Au3Ni (P6_3/mmc) was studied in vdW-DF-cx, where its density of states N(E) averaged over approximately EF ± 0.2 eV equals 0.654 states/eV per atom.
Within PBEsol, GaLiS4Zn2 (I-42m) is found to have a heat of formation of -0.94 eV per atom.